Simulation summary

DD-r²SCAN run on baddeleyite-type HfO2, W dopant on a Hf site, spin state with total moment 2 μB for defect charge -2 and 1 μB for defect charge -3, metastable form of the defect at charge -3 (remark: one charge is never the lowest (negative U); the same atoms are lower as another defect; the host also self-traps holes; such values missed their lab check) finished: vertical emission energy for radiative capture of a hole by the defect in charge state -3 = 5.19 eV